Computed values

With DFT (PBEsol), we obtain for W at the Σ9 symmetric tilt GB in fcc Rh with boundary plane (221) and tilt axis [1-10] (solute concentration per unit boundary area: 1.15 nm⁻²) (remark: the same calculation in r2SCAN missed its lab check) a segregation energy at the most stable site, relative to the most stable site in bulk Rh (negative = bound) of -0.17 eV. Calculations on an N atom (bonded to 3 H, and to Si of the surface; donating an H bond to F) of intact adsorbed NH3 on non-crystalline SiO2 carrying 4.1 fluorine atoms per nm² of surface (adsorbed at an areal density of 0.69/nm²) with r2SCAN ΔSCF on r2SCAN+rVV10 geometries (remark: not checked against measurements; one small patch, and a learned potential made the glass; the surface is metastable, as it has a lower form) yield a XPS chemical shift of N 1s vs. N bonded to 3 H in NH3(g) of 1.87 eV, an initial-state contribution to the N 1s core-level shift relative to N bonded to 3 H in gas-phase NH3 of 3.05 eV and a final-state effect on the N 1s core-electron binding energy shift from N bonded to 3 H in gaseous NH3 of -1.18 eV.